Calculated properties

## V3SrO8 [C2/m, monoclinic]
r2SCAN+U results
remark: the magnetic order is undecided
net magnetic moment μ: 0.1 μB per atom